Within MACE-MPA-0+D3(BJ) (machine-learned potential), rhombohedral LaO9Sr3Y3 (space group R3, no. 146) is found to have a bulk modulus of 107 GPa.